GGA-PBEsol run on hexagonal ZrN (#194), neutral V_N defect, 36-atom simulation cell, +0.8% equibiaxial strain parallel to (0001) finished: density of states within about 0.4 eV of the Fermi energy = 0.285 states/eV per atom